Computed values

## underdense amorphous InGaZnO4 of density 5.53 g/cm³, Zn atom (neighbours O at 1.89, 2.16, 2.19 and 2.29 Å; H at 1.63 Å; nearest metal In at 2.92 Å; 1.63 Å from the defect) at interstitial H (charge -1; as H on metal; nearest metals Zn at 1.6 Å, In at 2.0 Å, Zn at 3.2 Å, Zn at 3.3 Å and In at 3.7 Å)
HSE06 ΔSCF on r2SCAN geometries results
remark: not checked against measurements; a learned potential made the glass; usually not the lowest form at this charge; without the cell's charged background, about 0.2 eV higher per unit of positive charge
E_B(Zn 2p) − ⟨E_B(Zn 2p, defect-free film)⟩: -0.09 eV